SnCuPtSc (F-43m, no. 216), 119Sn Mössbauer spectrum / r2SCAN / δ(Sn) relative to CaSnO3 or SnO2 1.34 mm/s / quadrupole splitting ΔE_Q of Sn 0.00 mm/s
AgPd2Sr4 (Cm, no. 8) / r2SCAN / volume 32.6 Å³ per atom
Al3Mo12Si (Pmmm, no. 47) / r2SCAN / stiffness coefficient c11 465 GPa / stiffness coefficient c12 130 GPa / stiffness coefficient c13 132 GPa / stiffness coefficient c22 465 GPa / stiffness coefficient c23 131 GPa / stiffness coefficient c33 465 GPa
LiNa5Br6 (C2/m, no. 12) / r2SCAN+rVV10 / number of electrons in occupied 4p states per Br atom 5.7 / centre of gravity of the occupied Br 4p states with respect to the top of the valence band -0.97 eV